r2SCAN, with independent particles run on Ti3PO2 (space group P-3m1) finished: film's extinction coefficient k at 248 nm = 1.25, film's refractive index n at 248 nm = 1.95
r2SCAN, with independent particles run on Al2Sc (space group I41/amd, tetragonal) finished: film's extinction coefficient k at 248 nm = 2.78, film's refractive index n at 248 nm = 2.14
r2SCAN with the gap of HSE06, with independent particles run on Sr2ZnIrO6 (space group P21/c) finished: film's extinction coefficient k at 248 nm = 0.37, film's refractive index n at 248 nm = 1.83
r2SCAN, with independent particles run on AsPdSe (space group P213, cubic) finished: film's extinction coefficient k at 248 nm = 2.02, film's refractive index n at 248 nm = 1.62
r2SCAN+U with the gap of HSE06, with independent particles run on nickel(II) selenate (space group Cmcm, orthorhombic) finished: film's extinction coefficient k at 248 nm = 0.01, film's refractive index n at 248 nm = 2.20
r2SCAN, with independent particles run on FeCoAl4 (space group P4/mmm) finished: film's extinction coefficient k at 248 nm = 3.13, film's refractive index n at 248 nm = 2.50
r2SCAN+rVV10, with independent particles run on Ba8HRh2 (space group C2/m, monoclinic) finished: film's extinction coefficient k at 248 nm = 1.10, film's refractive index n at 248 nm = 0.87
r2SCAN+U with the gap of HSE06, with independent particles run on cubic SrTiO3 (space group Pm-3m) finished: film's extinction coefficient k at 248 nm = 0.80, film's refractive index n at 248 nm = 2.88
r2SCAN, with independent particles run on Li2NaPb3 (space group P6/mmm, hexagonal) finished: film's extinction coefficient k at 248 nm = 2.11, film's refractive index n at 248 nm = 1.04
r2SCAN, with independent particles run on δ-niobium(III) nitride finished: film's extinction coefficient k at 248 nm = 1.17, film's refractive index n at 248 nm = 2.12
r2SCAN, with independent particles run on FeO6Sb2 (space group P42/mnm, tetragonal) finished: film's extinction coefficient k at 248 nm = 0.63, film's refractive index n at 248 nm = 2.19
r2SCAN+U with the gap of HSE06, with independent particles run on Ca4CoO6 (space group R-3c) finished: film's extinction coefficient k at 248 nm = 0.73, film's refractive index n at 248 nm = 1.85
r2SCAN+rVV10, with independent particles run on kesterite-type Cu2GeTe4Zn finished: film's extinction coefficient k at 248 nm = 1.98, film's refractive index n at 248 nm = 2.38
r2SCAN, with independent particles run on BRu2SrZn2 (space group P4/mmm, tetragonal) finished: film's extinction coefficient k at 248 nm = 1.44, film's refractive index n at 248 nm = 1.62
r2SCAN+D4, with independent particles run on Sb4TeS2 (space group R-3m) finished: film's extinction coefficient k at 248 nm = 2.41, film's refractive index n at 248 nm = 1.18
r2SCAN+rVV10, with independent particles run on NdSbTe (space group P4/nmm, tetragonal) finished: film's extinction coefficient k at 248 nm = 2.73, film's refractive index n at 248 nm = 2.39
r2SCAN, with independent particles run on Mn3Pd7 (space group C2/m, monoclinic) finished: film's extinction coefficient k at 248 nm = 2.21, film's refractive index n at 248 nm = 1.29
r2SCAN, with independent particles run on Fe3CoGa (space group R-3m) finished: film's extinction coefficient k at 248 nm = 2.01, film's refractive index n at 248 nm = 1.60
r2SCAN with the gap of HSE06, with independent particles run on BaO4Ru (space group I41/a, tetragonal) finished: film's extinction coefficient k at 248 nm = 0.97, film's refractive index n at 248 nm = 2.23
r2SCAN, with independent particles run on Bi4Ca3 (space group Cmcm, orthorhombic) finished: film's extinction coefficient k at 248 nm = 2.24, film's refractive index n at 248 nm = 1.51
r2SCAN+rVV10, with independent particles run on Bi2Mg (space group C2/m, monoclinic) finished: film's extinction coefficient k at 248 nm = 2.54, film's refractive index n at 248 nm = 1.10
r2SCAN, with independent particles run on B2Ir3Y (space group P6/mmm, hexagonal) finished: film's extinction coefficient k at 248 nm = 2.10, film's refractive index n at 248 nm = 2.38
r2SCAN with the gap of HSE06, with independent particles run on MnO5V2 (space group Cmcm, orthorhombic) finished: film's extinction coefficient k at 248 nm = 0.49, film's refractive index n at 248 nm = 2.57
r2SCAN with the gap of HSE06, with independent particles run on GdKNaO5Ta (space group P4/nmm, tetragonal) finished: film's extinction coefficient k at 248 nm = 0.00, film's refractive index n at 248 nm = 2.05